Simulation summary

Pb3ZrTi2O9 (Pm), +2.4% uniaxial strain along [001] by DFT-PBEsol => cell volume per atom 13.2 Å^3/atom
Mo₃Co₄ (I4/mmm) by MACE-MPA-0 (machine-learned potential) => formation energy 0.14 eV per atom
NiSrBaSbO₆ (F-43m) by SCAN+rVV10 => computed bandgap energy 0.00 eV
Al₃NiPt₂Hf₃ (P-62m), uniaxial strain ε = +2.4% along [0001] by AM05+SOC => density of electronic states g(E) within roughly 0.2 eV on either side of the Fermi level 0.386 states/eV per atom
TaPt5 (P-62m) by DFT (r2SCAN) => density 20.56 g cm⁻³, mean NN distance 2.794 Å, lattice constant a 4.867 Å, lattice parameter c 4.552 Å, average Pt-site bond length (12 nearest neighbors) 2.802 Å
Pd₂Ba₂SeS₃ (Ima2) by DFT-PBEsol => formation energy -1.26 eV per atom
Sc₄SeTe₂ (R-3m) by DFT-PBEsol => cell volume per atom 23.5 Å^3/atom
CGe₁₃Si₂ (P3m1) by GFN1-xTB (tight binding) => cell volume per atom 22.6 Å^3/atom
Cs2NaInF6 (Fm-3m) by DFT-PBEsol => GH 20.17 GPa, Young's modulus E in the Hill approximation 51.34 GPa, C11 62.11 GPa, C12 25.37 GPa, C44 21.48 GPa
Au₈Fe₃ (C2/m), (010)-layered antiferromagnetic order by DFT (r2SCAN) => cell volume per atom 16.4 Å^3/atom
Al₅Ga₂P₇ (R3m), uniaxial strain ε = -1% along [11-20] by DFT (r2SCAN) (remark: doubtful) => conduction-band effective mass 0.35 m0
Ni₃GeSe₂ (P6₃/mmc) by DFT (LDA) => density of electronic states g(E) within roughly 0.4 eV on either side of the Fermi level 0.731 states/eV per atom